First-principles data

CsIn5S8 (C2/m), neutral S vacancy (site 4 of 4), 28-atom cell / HSE06 / calculated largest spacing between adjacent energy levels near the Fermi level 1.906 eV / calculated E_LUMO − E_HOMO 1.906 eV
V3Zn2N (P4132, No. 213), (0 0 1) surface plane, 8.1 Å film / r2SCAN / workfunction 4.1 eV
Hf2Mn3Ga (R-3m), Zr substituting for Hf, 1 in 8 / HSE06 / DOS within ~0.4 eV of EF 0.537 states/eV per atom
chalcopyrite CuGaTe2 (I-42d) / PBEsol / formation energy -0.2 eV atom⁻¹ [measured: formation enthalpy = -168.2 kJ/mol]
YSI, sheet / HSE06 / IP 7.3 eV
Y2TeSe (P4mm), (110) surface, 14.5 Å film / PBEsol / DOS within ~0.2 eV of EF 0.524 states/eV per atom
Ta2MnFe (P4/mmm), (110) surface, 8.6 Å film / PBEsol / workfunction 4.7 eV
titanium orthosilicate (Pmmm, No. 47) / PBEsol (remark: doubtful) / electron effective mass 1.07 m_e
HfZrN (P3m1), (11-20) surface, 14.5 Å film / BLYP / DOS within ~0.2 eV of EF 0.817 states/eV per atom
Ta3Mo (P21/m, No. 11) / PBEsol / formation energy -0.1 eV atom⁻¹
LaAg2Si2 (I4/mmm), (100) surface, 4.3 Å film / HSE06 (remark: doubtful: it includes the strain energy of another functional's geometry) / surface energy 1.3 J m-2
LiCrGe2O6 (C2/c, No. 15), (0 1 0) surface plane, 8.5 Å film / HSE06 / highest spin moment of any atom 2.584 μ_B
WIrRh2 (Amm2, No. 38), neutral Ir-on-W antisite (IrW) (site 2 of 2), 32-atom cell / HISS / DOS within ~0.4 eV of EF 0.563 states/eV per atom
Al2NP (Cm), (010) surface, 6.9 Å film / LDA / electron affinity χ 3.9 eV
Hf2Ga2Al (Fdd2, No. 43), neutral N interstitial defect (N_i), 30-atom cell, from the pure elements / r2SCAN+rVV10 / formation energy -0.8 eV
WMoS2Se2 (Pmm2, No. 25), neutral S vacancy (VS) (next to 1 Mo and 2 W), 24-atom cell / BEEF-vdW / calculated E_LUMO − E_HOMO 0.163 eV
Sr4Al3Ga3 (Amm2, No. 38) / r2SCAN+SOC / formation energy -0.4 eV atom⁻¹
Cu7Sn (Fm-3m, No. 225), neutral Cu vacancy (VCu) (next to 10 Cu and 2 Sn), 32-atom cell, Sn-rich / PBEsol / formation energy 0.8 eV
L21 ZrPd2Sn / HISS / calculated bandgap 0.0 eV
Fe3Al4 (C2/m, No. 12), substitutional Au on the Fe site (AuFe) (next to 8 Al and 4 Fe), 5.56% Au / r2SCAN / DOS within ~0.4 eV of EF 0.383 states/eV per atom / DOS spin polarization near EF -32.05 % / net spin magnetic moment per cell 32.41 μ_B / highest spin moment of any atom 2.294 μ_B
TaNi9Sb2 (P4/mmm, No. 123) / r2SCAN / DOS within ~0.4 eV of EF 0.636 states/eV per atom
Sr2Mg6Zn3 (P31m, No. 157) / PBEsol / DOS within ~0.4 eV of EF 0.611 states/eV per atom
Pb4Se3Te (P21/m, No. 11) / BLYP (remark: doubtful: it includes the strain energy of another functional's geometry) / formation energy -0.6 eV atom⁻¹
SrHOBr (P63mc, No. 186), (11-20) surface plane, 4.1 Å film / PBEsol / IP 6.2 eV
La6NiSn2 (Fm-3m, No. 225), (1 1 1) surface plane, 17.6 Å film / SG4 (remark: doubtful: it includes the strain energy of another functional's geometry) / surface energy 0.7 J m-2
In7GaAs5Sb3 (R3m, No. 160), neutral interstitial As (As_i), 48-atom cell, from the pure elements / PET-OMat-S+D3(BJ) (machine-learned potential) / formation energy 1.9 eV
CoAgCu (C2/m, No. 12) / EAM (force field) / lowest zone-center optical phonon frequency (negative if imaginary) 85.90 cm⁻¹
Ca3Pd2 (R-3, No. 148), substitutional Hf on the Ca site (HfCa) (14-fold site), 1 in 18 / r2SCAN / unit-cell parameter a 8.902 Å / lattice constant c 16.81 Å / average distance from the dopant site to its 14 nearest neighbors 3.189 Å / volume change per atom -0.842 %
BaMgPtGe2 (I-4m2, No. 119) / SevenNet-0 (machine-learned potential) (remark: without LO-TO splitting) / ω_max(Γ) 245 cm⁻¹
Rb2GeClIBr2 (Immm) / PBEsol / V/N 37 Å³/atom
HfPd2Au (P4/mmm, No. 123), (1 1 0) surface plane, 9.7 Å film / BLYP (remark: doubtful: it includes the strain energy of another functional's geometry) / surface energy 0.7 J m-2
beta-magnesium molybdate, substitutional Bi on the Mo site (BiMo) (site 1 of 2), 1 in 4 / DD-RSH-CAM / calculated E_LUMO − E_HOMO 3.238 eV / net spin magnetic moment per cell 1 μ_B / highest spin moment of any atom 0.574 μ_B